Simulation summary

crystal; space group; functional; result
ScIn₂Te₂S₂; #8; PBEsol; "mean distance from Sc to its 6 nearest neighbours 2.766 Å; mean distance from In to its 6 nearest neighbours 2.853 Å"
Sc₂GaZr₃N₆; #12; r2SCAN; "mean distance from Sc to its 6 nearest neighbours 2.278 Å; mean distance from Ga to its 6 nearest neighbours 2.219 Å"
SrSc2Te4; P2/m; HSE06; mean distance from Sc to its 6 nearest neighbours 2.940 Å
ScInZn₂Rh₂O₈; #12; HSE06; "mean distance from Sc to its 6 nearest neighbours 2.100 Å; mean distance from In to its 6 nearest neighbours 2.144 Å"
Lu₃ScC₂F₄; #8; r²SCAN+D3(BJ); "mean distance from Sc to its 6 nearest neighbours 2.274 Å; mean distance from Lu to its 6 nearest neighbours 2.334 Å"